First-principles data

rev-vdW-DF2 gives the reaction CH3* + O* → CH2* + OH* on Ru(10-15) (remark: not checked against measurements) a reaction energy (each species adsorbed separately) of 0.27 eV.